{"compound": "SnPtSe4", "system": "sheet, +0.5% biaxial strain in its plane", "method": "DFT (r2SCAN)", "energy relative to the unstrained cell [meV/atom]": 0.483, "mean in-plane stress, positive in tension [N/m]": 0.464}
{"compound": "LaYNb₂O₈", "space_group": "No. 5", "system": "-1% strain applied along the [010] axis", "method": "DFT (PBE)", "energy relative to the unstrained cell [meV/atom]": 0.567, "uniaxial stress, positive in tension [GPa]": -1.382}
{"compound": "NbSnS₄", "space_group": "No. 10", "system": "-1.5% strain applied along the [010] axis", "method": "PBE+D3(BJ)", "remark": "doubtful", "energy relative to the unstrained cell [meV/atom]": 1.493}
{"compound": "Ge5Si", "space_group": "Imm2", "system": "+1.5% biaxial strain in the (001) plane", "method": "PET-OMAD-S (machine-learned potential)", "energy relative to the unstrained cell [meV/atom]": 3.501, "mean in-plane stress, positive in tension [GPa]": 1.658}
{"compound": "wurtzite Si₀.₅Ge₀.₅", "space_group": "No. 186", "system": "-1.5% strain applied along the [11-20] axis", "method": "DFT (PBE)", "energy relative to the unstrained cell [meV/atom]": 2.377, "uniaxial stress, positive in tension [GPa]": -2.276}
{"compound": "TiSiC₂", "space_group": "No. 186", "system": "under biaxial strain of -0.8% in the (11-20) plane", "method": "DFT (PBE)", "energy relative to the unstrained cell [meV/atom]": 1.817, "mean in-plane stress, positive in tension [GPa]": -3.000}
{"compound": "ordered Sc₀.₅In₀.₅N", "space_group": "No. 8", "system": "-3.6% strain applied along the [100] axis", "method": "PET-OMAD-S (machine-learned potential)", "energy relative to the unstrained cell [meV/atom]": 12.36, "uniaxial stress, positive in tension [GPa]": -9.745}
{"compound": "RbSn₂AsBr₂", "space_group": "No. 187", "system": "[1-100]–[11-20] shear strain: +2.25%", "method": "PET-OMAD-S (machine-learned potential)", "energy relative to the unstrained cell [meV/atom]": 0.334, "shear stress [GPa]": 0.159}
{"compound": "ordered Mg₀.₅Zn₀.₅O", "space_group": "No. 160", "system": "under biaxial strain of -0.75% in the (10-10) plane", "method": "PET-OMAD-S (machine-learned potential)", "energy relative to the unstrained cell [meV/atom]": 0.787, "mean in-plane stress, positive in tension [GPa]": -1.397}
{"compound": "delta′-niobium(III) nitride", "system": "under biaxial strain of -0.5% in the (0001) plane", "method": "PET-OMat-S (machine-learned potential)", "energy relative to the unstrained cell [meV/atom]": 1.140, "mean in-plane stress, positive in tension [GPa]": -3.369}
{"compound": "ordered InP₀.₂₅As₀.₇₅", "space_group": "No. 25", "system": "ε_biax = +3.6% in the (001) plane, all other strains zero", "method": "DFT (PBE)", "energy relative to the unstrained cell [meV/atom]": 23.70, "mean in-plane stress, positive in tension [GPa]": 3.410}
{"compound": "w-BN", "space_group": "P63mc", "system": "-3% biaxial strain in the (10-10) plane", "method": "PET-OMAD-S (machine-learned potential)", "energy relative to the unstrained cell [meV/atom]": 34.49, "mean in-plane stress, positive in tension [GPa]": -33.24}
{"compound": "CdInAlO₄", "space_group": "No. 160", "system": "under biaxial strain of +0.75% in the (0001) plane", "method": "LAK", "energy relative to the unstrained cell [meV/atom]": 0.848, "mean in-plane stress, positive in tension [GPa]": 1.713}
{"compound": "ordered ZnSe₀.₇₅Te₀.₂₅", "space_group": "No. 8", "system": "+2% strain applied along the [010] axis", "method": "DFT (PBE)", "energy relative to the unstrained cell [meV/atom]": 1.993, "uniaxial stress, positive in tension [GPa]": 1.329}
{"compound": "BaSrSb₄O₁₂", "space_group": "No. 10", "system": "under biaxial strain of -1.5% in the (001) plane", "method": "MACE-MPA-0 (machine-learned potential)", "energy relative to the unstrained cell [meV/atom]": 6.063, "mean in-plane stress, positive in tension [GPa]": -4.130}
{"compound": "WMoS₃Se", "space_group": "No. 156", "system": "under biaxial strain of -3% in the (0001) plane", "method": "GFN1-xTB (tight binding)", "energy relative to the unstrained cell [meV/atom]": 21.50, "mean in-plane stress, positive in tension [GPa]": -6.818}
{"compound": "anatase titanium(IV) oxide", "space_group": "No. 141", "system": "under biaxial strain of +1.2% in the (001) plane", "method": "DFT (PBE)", "energy relative to the unstrained cell [meV/atom]": 2.637, "mean in-plane stress, positive in tension [GPa]": 3.158}
{"compound": "Ag₂CuAl", "space_group": "No. 156", "system": "+1.6% strain applied along the [11-20] axis", "method": "EAM (force field)", "energy relative to the unstrained cell [meV/atom]": 1.177, "uniaxial stress, positive in tension [GPa]": 1.438}
{"compound": "ordered Ge₀.₅Si₀.₅O₂", "space_group": "No. 82", "system": "under biaxial strain of -3% in the (001) plane", "method": "optB88-vdW", "remark": "doubtful: it includes the strain energy of another functional's geometry", "energy relative to the unstrained cell [meV/atom]": 0.913}
{"compound": "BiSbSeTe₂", "space_group": "No. 8", "system": "under biaxial strain of +1.5% in the (001) plane", "method": "r2SCAN+D3(BJ)", "energy relative to the unstrained cell [meV/atom]": 2.256, "mean in-plane stress, positive in tension [GPa]": 0.755}
{"compound": "YGaN2", "space_group": "P3m1", "system": "-1.2% biaxial strain in the (0001) plane", "method": "DFT (r2SCAN)", "remark": "doubtful: it includes the strain energy of another functional's geometry", "energy relative to the unstrained cell [meV/atom]": 3.558}
{"compound": "ZrTiO4", "space_group": "P2/c", "system": "-1% biaxial strain in the (010) plane", "method": "DFT (PBE)", "energy relative to the unstrained cell [meV/atom]": 1.490, "mean in-plane stress, positive in tension [GPa]": -1.849}
{"compound": "AlGaAsP", "space_group": "Pmm2", "system": "+1.2% biaxial strain in the (010) plane", "method": "GFN1-xTB (tight binding)", "energy relative to the unstrained cell [meV/atom]": 2.510, "mean in-plane stress, positive in tension [GPa]": 1.477}
{"compound": "In₄GaPSb₄", "space_group": "No. 8", "system": "under biaxial strain of +2% in the (010) plane", "method": "PET-MAD-S 1.6+D3(BJ) (machine-learned potential)", "energy relative to the unstrained cell [meV/atom]": 7.025, "mean in-plane stress, positive in tension [GPa]": 1.789}
{"compound": "Li₈HfO₆", "space_group": "No. 148", "system": "under biaxial strain of +1.6% in the (0001) plane", "method": "AM05", "remark": "doubtful: it includes the strain energy of another functional's geometry", "energy relative to the unstrained cell [meV/atom]": 1.528}
{"compound": "WMo2ReS8", "space_group": "Imm2", "system": "+1.6% biaxial strain in the (010) plane", "method": "PBE+D3(BJ)", "energy relative to the unstrained cell [meV/atom]": 5.814, "mean in-plane stress, positive in tension [GPa]": 3.437}
{"compound": "SnPb₂SeTe₂", "space_group": "No. 164", "system": "-1.2% strain applied along the [11-20] axis", "method": "DFT (PBEsol)", "energy relative to the unstrained cell [meV/atom]": 0.767, "uniaxial stress, positive in tension [GPa]": -0.643}
{"compound": "Ru₉Pt", "space_group": "No. 187", "system": "under biaxial strain of -1.5% in the (10-10) plane", "method": "PET-MAD-S 1.6 (machine-learned potential)", "energy relative to the unstrained cell [meV/atom]": 10.83, "mean in-plane stress, positive in tension [GPa]": -8.710}
{"compound": "ordered Hf₀.₇₅Zr₀.₂₅O₂", "space_group": "No. 111", "system": "+1% strain applied along the [001] axis", "method": "DFT (PBE)", "energy relative to the unstrained cell [meV/atom]": 0.767, "uniaxial stress, positive in tension [GPa]": 2.238}
{"compound": "La₂FeAlO₆", "space_group": "No. 148", "system": "under biaxial strain of -1% in the (0001) plane", "method": "MACE-MPA-0 (machine-learned potential)", "energy relative to the unstrained cell [meV/atom]": 2.566, "mean in-plane stress, positive in tension [GPa]": -3.506}
{"compound": "Ta₅NbN₃", "space_group": "No. 8", "system": "under biaxial strain of +2% in the (001) plane", "method": "MACE-MPA-0 (machine-learned potential)", "energy relative to the unstrained cell [meV/atom]": 13.08, "mean in-plane stress, positive in tension [GPa]": 7.635}
{"compound": "MoSTe", "system": "isolated sheet, uniaxially strained by +2% along a shortest lattice vector", "method": "PBEsol+D3(BJ)", "energy relative to the unstrained cell [meV/atom]": 4.281, "uniaxial stress, positive in tension [N/m]": 2.142}